Computed values

Compound  Space group  Case  Theory  Result
CoPd2Ni  P4/mmm, No. 123  point defect Cu_Co, dopant: Cu, 25%  PBE  lattice parameter a 3.839 angstrom; lattice parameter c 3.628 angstrom; average bond length at the dopant site (12 nearest neighbors) 2.683 angstrom; relative change in volume per atom 0.337 %
ordered In0.5Ga0.25Al0.25N  I-4, No. 82  point defect Sn_In (site 2 of 2), 1 out of 8  SevenNet-0+D3(BJ) (machine-learned potential)  substitution energy -0.18 eV